Within SevenNet-l3i5 (machine-learned potential), orthorhombic Nb-Ta-Ru compound NbTa3Ru2 [Amm2] (remark: doubtful: the cell and its end members may not have kept one structure) is found to have a NbTa5–NbRu5 mixing energy (Cmmm endmembers as reference) of -247.1 meV atom⁻¹.
tetragonal TlNaS (thallium sodium sulfide) [P4/nmm] was studied in DFT-LDA, where its m_e* equals 0.26 m_e.
α-tin monosulfide [Pnma] (+3% biaxial strain in the (001) plane) was studied in AM05, where its lowest optical-branch frequency at the BZ center (negative for an imaginary mode) equals 31.39 cm-1.
tetragonal Ca3AsBrCl2 [P4/mmm] was studied in HSE, where its calculated VBM–CBM gap equals 2.64 eV.
Zr2VAl3 [R-3m] (+2.4% uniaxial strain along [0001]) was studied in GGA-PBEsol, where its cell volume per atom equals 17.5 Å^3/atom.
Within rVV10, β-molybdenum digermanide [I4/mmm] (+1.5% shear strain between [001] and [100]) is found to have a N(E) within ~0.2 eV of E_F of 0.305 states/eV per atom, an average Fermi velocity of 3.718 10⁵ m/s, a strain energy E_s of 1.375 meV atom⁻¹ and a τ of 1.862 GPa.
tetragonal Fe-Pt-Ni compound FePtNi [I4mm] (+0.8% biaxial strain in the (110) plane) was studied in DFT-LDA, where its N(E) within ~0.2 eV of E_F equals 0.933 states/eV per atom, its average Fermi velocity equals 3.556 10⁵ m/s, its DOS spin polarization near E_F equals -29.21 %, its largest on-site spin moment equals 2.594 Bohr magnetons, its strain energy E_s equals 1.355 meV atom⁻¹ and its ⟨σ_∥⟩ (tension positive) equals 2.259 GPa.
MnCuF6 [R-3] (on the lattice of MnAgF6) was studied in GGA-PBEsol, where its N(E) within ~0.2 eV of E_F equals 0.458 states/eV per atom, its DOS spin polarization near E_F equals -99.27 % and its largest on-site spin moment equals 2.507 Bohr magnetons.
double perovskite Ba2ScTaO6 was studied in r2SCAN+rVV10, where its cell volume per atom equals 13.8 Å^3/atom.
Within PET-MAD-S 1.6 (machine-learned potential), hexagonal Cu2Si (copper silicide) [P-62m] is found to have a lowest optical-branch frequency at the BZ center (negative for an imaginary mode) of 88.79 cm-1.
hexagonal Zr2Si (dizirconium silicide) [P-62m] was studied in GGA-PBEsol, where its N(E) within ~0.2 eV of E_F equals 0.788 states/eV per atom.
Within GGA-PBEsol, orthorhombic Ta-Mo-W compound TaMoW6 [Cmmm] is found to have a θ_D^el of 378.1 K.
tetragonal VWMo2Si8 (vanadium tungsten molybdenum silicide) [P4/mmm] was studied in HSE, where its calculated VBM–CBM gap equals 0.00 eV.
tetragonal Sn2MnO4 (tin manganese oxide) [P4_2/mbc] was studied in HSE (remark: not the ground state), where its net magnetic moment μ equals 0.43 μB/atom.
tetragonal NaLi2AgI4 (sodium lithium silver iodide) [I-42m] was studied in AK13, where its ⟨ε_∞⟩ equals 2.796, its n_∞ (orientational average) equals 1.672 and its birefringence n_∥ − n_⊥ relative to the optic axis equals 0.026.
Within LAK, tetragonal Co-Hf-Ga compound Co2HfGa [P4/mmm] (+3% biaxial strain in the (001) plane, other dimensions held) is found to have a N(E) within ~0.2 eV of E_F of 0.752 states/eV per atom and an average Fermi velocity of 2.746 10⁵ m/s.